Calculated properties

At the rev-vdW-DF2 level, the S_I defect in InI (Cmcm) (1 in 12) shows a lattice constant a of 4.798 Å, a lattice constant b of 12.71 Å, a lattice constant c of 4.613 Å, a mean distance from the doped site to its 5 nearest neighbours of 2.875 Å and a change in volume per atom of -5.025 %.

According to DFT-PBEsol, the Ge_P defect in InAlPSb (Pmm2) (1 in 8) has a lattice constant a of 4.135 Å, a lattice constant b of 4.290 Å, a lattice constant c of 6.121 Å, a mean distance from the doped site to its 4 nearest neighbours of 2.534 Å and a change in volume per atom of 0.663 %.

At the DFT (LDA) level, CaHfSi2 (Amm2) shows a lattice constant a of 3.673 Å, a lattice constant b of 3.998 Å, a lattice constant c of 10.14 Å, a density of 6.126 g/cm³, a mean distance to the nearest neighbour of 2.590 Å and a shortest distance between two atoms of 2.421 Å.

At the DFT-PBEsol level, the Ni_Fe defect in bcc Fe (Im-3m) (1 in 32) shows a lattice constant a of 2.789 Å, a mean distance from the doped site to its 8 nearest neighbours of 2.427 Å and a change in volume per atom of 0.352 %.